| Crystal | Space group | Case | Theory | Remark | Highest zone-center phonon frequency [cm-1] |
|---|---|---|---|---|---|
| SnSiGe2 | P-4m2 | uniaxially strained by -3% along [100] | LDA | without LO-TO splitting | 380 |